the a-Al0.9Mg0.1O1.45/GaN heterojunction was studied in r2SCAN with hybrid band edges (remark: a learned potential made the glass; this method failed a lab check: barrier for electrons), where its electron barrier equals 2.352 eV.
largely disordered Cd3Ir/a-ZrO2, interfacial oxygen 4.5 nm⁻² was studied in r2SCAN meta-GGA (remark: a learned potential made the glass; this method failed its lab check), where its effective work function equals 4.830 eV.
Within r2SCAN+rVV10, Fe(110) on NbC(110) (rock salt structure) is found to have a work of separation of 4.55 J/m², a work of adhesion (at most twice the metal's surface energy) of 4.55 J/m², a contact angle of 53 degrees and a spacing of 1.63 Å.
Within r2SCAN+rVV10, monoclinic HfO2(111) covered by rock-salt TbAs(100) is found to have a shortest distance across of 2.24 Å and an interface dipole of 0.03 eV.
Fd-3m LaMg2(111) on P63/mmc MoSe2(0001) was studied in r2SCAN+rVV10, where its shortest distance across equals 2.79 Å and its interface dipole equals -1.32 eV.
a film of hexagonal Zn(0001) on tetragonal Cu2ZnSiTe4(110) was studied in r2SCAN+rVV10 with HSE06 band edges (remark: this method failed a lab check: a barrier's change between two metals on one substrate), where its electron barrier equals 0.10 eV and its hole barrier equals 0.77 eV.
zircon-type HfSiO4(101) covered by CsCl-type NdHg(110) was studied in r2SCAN+rVV10, where its shortest distance across equals 2.47 Å and its interface dipole equals 1.07 eV.
the Ba0.5Pb0.5Zr0.5Sn0.5O3–La0.5Y0.5Sc0.75In0.25O3 heterointerface on a (001) Ba0.5Pb0.5Zr0.5Sn0.5O3 substrate was studied in a dielectric-dependent hybrid+SOC (remark: this method failed a lab check: barrier for electrons), where its electron barrier from the first layer into the second equals 1.467 eV.